Simulation summary

PBEsol on HSE06 geometries gives a Cu_i center in zincblende Si0.5Ge0.5 (space group F-43m) (an ordered alloy, charge 0, spin 1/2, about Td symmetry, nucleus: Ge with 4 Si at 2.40 to 2.43 Å and 1 Cu at 2.80 Å, 2.8 Å from the atom with the most spin, mean of 6 alike) (remark: probably depends on the cell's size; the isotropic part lacks core polarization) an a_iso(⁷³Ge) of -11.3 MHz and an anisotropic ⁷³Ge hyperfine coupling constant b (A∥ = a + 2b) of 0.00 MHz.